| compound | symmetry | functional | result |
|---|---|---|---|
| Ca2Au4ZnGe3 | P-4m2, no. 115 | r2SCAN | Ca-site Vzz 0.80 ×10²¹ V/m²; (Vxx − Vyy)/Vzz at the Ca site 0.59; absolute value of the nuclear quadrupole coupling constant of calcium 0.789 MHz; highest-frequency Ca NQR line 0.163 MHz; Zn-site Vzz -0.60 ×10²¹ V/m²; (Vxx − Vyy)/Vzz at the Zn site 0.00 |
| RbCeCdS3 | Cmcm, no. 63 | r²SCAN+rVV10 | Rb-site Vzz -0.80 ×10²¹ V/m²; (Vxx − Vyy)/Vzz at the Rb site 0.46; absolute value of the nuclear quadrupole coupling constant of rubidium 2.59 MHz; highest-frequency Rb NQR line 1.34 MHz; Cd-site Vzz -8.68 ×10²¹ V/m²; (Vxx − Vyy)/Vzz at the Cd site 0.07 |